Relaxed structures from a DFT study of the ligand transfer Cl* + CH3COOH → CH3COO* + HCl, which hands CH3COO to a top Mg atom (originally bonded to 5 Cl) on MgCl2(10-14)

They can include metastable forms and reference structures, such as a clean host or a free molecule. Learned potentials proposed many of the starting structures, and made any amorphous part.

A slab (C2Cl48H4Mg24O2), relaxed in r2SCAN+rVV10 with the first 18 atoms held:
80
Lattice="13.0282 0 0 -5.1109 11.9838 0 0 0 25" pbc="T T F"
Cl 9.892 1.832 6.002
Cl 6.869 3.83 6.003
Cl 3.846 5.826 6.003
Cl 0.823 7.823 6.002
Cl -2.2 9.82 6
Cl 7.805 11.818 6
Cl 5.068 1.102 6.438
Cl 2.045 3.099 6.439
Cl -0.978 5.096 6.438
Cl 9.027 7.093 6.437
Cl 6.004 9.091 6.437
Cl 2.981 11.088 6.438
Mg 7.574 1.609 6.532
Mg 4.551 3.606 6.533
Mg 1.528 5.603 6.533
Mg -1.496 7.6 6.531
Mg 8.51 9.597 6.531
Mg 5.486 11.595 6.531
Mg 4.964 0.942 8.92
Mg 1.943 2.939 8.916
Mg -1.096 4.928 8.92
Mg 8.913 6.922 8.929
Mg 5.892 8.915 8.92
Mg 2.873 10.927 8.916
Cl 2.512 0.515 8.967
Cl 7.433 1.397 8.959
Cl -0.509 2.508 8.96
Cl 4.415 3.392 8.96
Cl 9.478 4.504 8.994
Cl 1.38 5.386 8.957
Cl 6.467 6.492 8.996
Cl -1.644 7.379 8.958
Cl 3.438 8.504 8.964
Cl 8.363 9.374 8.957
Cl 0.421 10.502 8.965
Cl 5.344 11.374 8.955
Cl 4.9 0.841 11.436
Cl 9.998 1.953 11.415
Cl 1.882 2.841 11.431
Cl -1.147 4.833 11.434
Cl 3.916 5.969 11.432
Cl 0.896 7.959 11.437
Cl 5.826 8.837 11.432
Cl -2.116 9.949 11.439
Cl 2.807 10.832 11.433
Cl 7.901 11.942 11.436
Mg 2.455 0.423 11.48
Mg -0.563 2.418 11.467
Mg 9.415 4.412 11.522
Mg 6.401 6.4 11.524
Cl 8.859 6.838 11.457
Mg 3.377 8.41 11.479
Mg 0.356 10.409 11.477
Cl 6.971 3.972 11.624
Mg 9.88 1.732 13.814
Mg 3.767 5.738 13.849
Mg 0.751 7.734 13.856
Mg -2.264 9.725 13.855
Mg 7.761 11.721 13.855
Cl 2.342 0.24 13.97
Cl -0.651 2.23 13.954
Cl 9.427 4.196 14.008
Cl 6.224 6.344 13.991
Cl 3.234 8.256 13.964
Cl 0.234 10.237 13.969
Mg 6.821 3.853 14.175
Cl 7.529 1.449 14.297
Cl 4.435 3.506 14.304
Cl 1.448 5.521 14.41
Cl -1.564 7.511 14.416
Cl 8.449 9.5 14.4
Cl 5.445 11.509 14.424
O 7.097 4.137 16.154
H 7.797 1.937 16.313
C 7.65 3.634 17.128
O 8.02 2.372 17.177
H 8.898 4.988 18.121
C 7.988 4.425 18.342
H 7.197 5.145 18.537
H 8.167 3.785 19.2

A slab (C2Cl48H4Mg24O2), relaxed in r2SCAN+rVV10 with the first 18 atoms held:
80
Lattice="13.0282 0 0 -5.1109 11.9838 0 0 0 25" pbc="T T F"
Cl 9.892 1.832 6.002
Cl 6.869 3.83 6.003
Cl 3.846 5.826 6.003
Cl 0.823 7.823 6.002
Cl -2.2 9.82 6
Cl 7.805 11.818 6
Cl 5.068 1.102 6.438
Cl 2.045 3.099 6.439
Cl -0.978 5.096 6.438
Cl 9.027 7.093 6.437
Cl 6.004 9.091 6.437
Cl 2.981 11.088 6.438
Mg 7.574 1.609 6.532
Mg 4.551 3.606 6.533
Mg 1.528 5.603 6.533
Mg -1.496 7.6 6.531
Mg 8.51 9.597 6.531
Mg 5.486 11.595 6.531
Mg 4.964 0.94 8.919
Mg 1.928 2.926 8.92
Mg -1.088 4.925 8.924
Mg 8.913 6.92 8.916
Mg 5.895 8.93 8.918
Mg 2.876 10.929 8.922
Cl 2.513 0.507 8.964
Cl 7.437 1.395 8.961
Cl -0.53 2.504 8.991
Cl 4.406 3.387 8.957
Cl 9.489 4.492 8.98
Cl 1.381 5.38 8.957
Cl 6.459 6.505 8.965
Cl -1.643 7.376 8.956
Cl 3.443 8.506 8.969
Cl 8.366 9.377 8.954
Cl 0.424 10.501 8.968
Cl 5.344 11.384 8.96
Cl 4.901 0.84 11.436
Cl 1.88 2.835 11.427
Cl 6.946 3.967 11.445
Cl -1.146 4.844 11.445
Cl 3.919 5.962 11.439
Cl 8.849 6.836 11.423
Cl 0.908 7.95 11.445
Cl 5.831 8.832 11.436
Cl -2.103 9.939 11.436
Cl 2.809 10.83 11.44
Cl 7.908 11.937 11.43
Mg 2.451 0.416 11.479
Mg -0.59 2.407 11.516
Mg 9.43 4.398 11.49
Mg 6.399 6.415 11.481
Mg 3.381 8.416 11.483
Mg 0.365 10.406 11.481
Cl 9.987 1.985 11.651
Mg 7.76 11.71 13.845
Mg 6.764 3.75 13.858
Mg 3.76 5.739 13.856
Mg 0.764 7.734 13.864
Mg -2.254 9.717 13.854
Cl 2.362 0.221 13.966
Cl -0.542 2.237 13.98
Cl 9.257 4.405 13.971
Cl 6.252 6.251 13.972
Cl 3.257 8.237 13.973
Cl 0.245 10.221 13.975
Mg 9.891 1.797 14.225
Cl 7.493 1.57 14.404
Cl 4.447 3.519 14.395
Cl 1.446 5.514 14.425
Cl -1.553 7.49 14.42
Cl 8.465 9.485 14.396
Cl 5.461 11.47 14.352
H 10.798 4.49 15.635
O 10.261 2.271 16.157
O 11.138 4.303 16.533
C 10.838 3.071 16.887
C 11.254 2.739 18.278
H 11.215 1.665 18.429
H -0.778 3.131 18.473
H 10.568 3.228 18.973

A slab (C2Cl48H4Mg24O2), relaxed in r2SCAN+rVV10 with the first 18 atoms held:
80
Lattice="13.0282 0 0 -5.1109 11.9838 0 0 0 25" pbc="T T F"
Cl 9.892 1.832 6.002
Cl 6.869 3.83 6.003
Cl 3.846 5.826 6.003
Cl 0.823 7.823 6.002
Cl -2.2 9.82 6
Cl 7.805 11.818 6
Cl 5.068 1.102 6.438
Cl 2.045 3.099 6.439
Cl -0.978 5.096 6.438
Cl 9.027 7.093 6.437
Cl 6.004 9.091 6.437
Cl 2.981 11.088 6.438
Mg 7.574 1.609 6.532
Mg 4.551 3.606 6.533
Mg 1.528 5.603 6.533
Mg -1.496 7.6 6.531
Mg 8.51 9.597 6.531
Mg 5.486 11.595 6.531
Mg 4.964 0.943 8.923
Mg 1.941 2.937 8.919
Mg -1.092 4.925 8.916
Mg 8.913 6.926 8.923
Mg 5.891 8.916 8.919
Mg 2.873 10.928 8.918
Cl 2.513 0.515 8.97
Cl 7.433 1.398 8.961
Cl -0.511 2.504 8.966
Cl 4.414 3.392 8.962
Cl 9.477 4.502 8.98
Cl 1.383 5.385 8.956
Cl 6.468 6.49 8.991
Cl -1.643 7.378 8.956
Cl 3.436 8.505 8.965
Cl 8.363 9.376 8.955
Cl 0.42 10.504 8.969
Cl 5.343 11.376 8.955
Cl 4.899 0.843 11.441
Cl 9.992 1.957 11.446
Cl 1.877 2.839 11.438
Cl -1.143 4.832 11.423
Cl 3.919 5.968 11.431
Cl 8.862 6.842 11.444
Cl 0.896 7.959 11.44
Cl 5.827 8.837 11.427
Cl -2.115 9.948 11.447
Cl 2.806 10.832 11.437
Cl 7.903 11.939 11.438
Mg 2.455 0.422 11.484
Mg -0.571 2.414 11.482
Mg 9.413 4.41 11.49
Mg 6.403 6.397 11.516
Mg 3.379 8.412 11.481
Mg 0.357 10.412 11.483
Cl 6.974 3.977 11.652
Mg 3.765 5.739 13.844
Mg 9.863 1.707 13.859
Mg 0.751 7.732 13.857
Mg -2.257 9.733 13.866
Mg 7.759 11.705 13.855
Cl 2.337 0.238 13.976
Cl -0.663 2.214 13.974
Cl 9.488 4.259 13.967
Cl 6.229 6.376 13.981
Cl 3.235 8.25 13.97
Cl 0.233 10.23 13.976
Mg 6.848 3.82 14.23
Cl 7.574 1.523 14.406
Cl 4.455 3.537 14.363
Cl 1.441 5.515 14.393
Cl -1.573 7.506 14.428
Cl 8.459 9.486 14.418
Cl 5.447 11.466 14.391
H 8.93 5.772 15.59
O 7.156 4.35 16.159
O 8.645 5.995 16.5
C 7.659 5.21 16.876
H 6.472 6.315 18.202
C 7.177 5.481 18.257
H 6.655 4.612 18.643
H 7.997 5.778 18.906

A slab (C2Cl47H3Mg24O2), relaxed in r2SCAN+rVV10 with the first 18 atoms held:
78
Lattice="13.0282 0 0 -5.1109 11.9838 0 0 0 25" pbc="T T F"
Cl 9.892 1.832 6.002
Cl 6.869 3.83 6.003
Cl 3.846 5.826 6.003
Cl 0.823 7.823 6.002
Cl -2.2 9.82 6
Cl 7.805 11.818 6
Cl 5.068 1.102 6.438
Cl 2.045 3.099 6.439
Cl -0.978 5.096 6.438
Cl 9.027 7.093 6.437
Cl 6.004 9.091 6.437
Cl 2.981 11.088 6.438
Mg 7.574 1.609 6.532
Mg 4.551 3.606 6.533
Mg 1.528 5.603 6.533
Mg -1.496 7.6 6.531
Mg 8.51 9.597 6.531
Mg 5.486 11.595 6.531
Mg 4.955 0.937 8.918
Mg 1.924 2.92 8.927
Mg -1.095 4.915 8.927
Mg 8.92 6.924 8.917
Cl 3.448 8.509 8.948
Mg 5.901 8.938 8.912
Mg 2.88 10.934 8.913
Cl 2.497 0.504 8.983
Cl 7.435 1.396 8.958
Cl -0.53 2.488 9.009
Cl 4.399 3.384 8.957
Cl 9.486 4.494 8.983
Cl 1.375 5.371 8.96
Cl 6.465 6.517 8.959
Cl -1.639 7.373 8.955
Cl 8.37 9.386 8.957
Cl 0.433 10.503 8.959
Cl 5.351 11.39 8.96
Cl 4.904 0.847 11.427
Cl 1.874 2.826 11.447
Cl 6.945 3.995 11.415
Cl -1.162 4.832 11.447
Cl 3.928 5.961 11.422
Cl 8.857 6.843 11.426
Cl 0.916 7.951 11.422
Cl 5.823 8.845 11.427
Cl -2.076 9.954 11.414
Cl 2.825 10.826 11.427
Mg 2.451 0.411 11.507
Mg -0.592 2.394 11.533
Mg 9.419 4.416 11.507
Mg 6.405 6.432 11.471
Mg 3.376 8.4 11.453
Mg 0.378 10.414 11.471
Cl 9.959 1.964 11.602
Cl 7.9 11.929 11.599
Mg 6.74 3.767 13.824
Mg 3.774 5.747 13.844
Mg 0.781 7.725 13.845
Mg -2.205 9.675 13.824
Cl 2.482 0.224 14.026
Cl -0.677 2.264 13.972
Cl 9.234 4.375 14.026
Cl 6.255 6.265 13.956
Cl 3.277 8.25 13.952
Cl 0.282 10.211 13.956
Mg 9.782 1.978 14.098
Mg 7.979 11.766 14.092
Cl 7.412 1.539 14.167
Cl 8.511 9.416 14.167
Cl 4.441 3.532 14.397
Cl 1.468 5.511 14.383
Cl -1.518 7.47 14.398
O 10.097 0.886 15.647
O 6.831 11.625 15.624
C 10.955 0.157 16.212
C 5.689 11.879 17.681
H 6.079 10.896 17.936
H 9.762 0.002 17.985
H 11.393 0.639 18.219
